First-principles data

## zinc-blende AlP (space group F-43m), interstitial K
HSE results
shortest K–Al separation, defect charge +1: 2.61 Å